compound & space group & system & method & result \\
\hline
rhombohedral Ti3S3Se2Te & R3, No. 146 & uniaxial strain ε = +2.4% along [0001] & rVV10 & density of states within about 0.2 eV of the Fermi energy 0.366 states/eV per atom; strain energy 1.490 meV atom⁻¹; stress along the uniaxial loading direction (positive for tension) 0.823 GPa \\
orthorhombic Ga2Ag3Ca & Cmmm, No. 65 & - & HSEsol+SOC & density of states within about 0.2 eV of the Fermi energy 0.251 states/eV per atom \\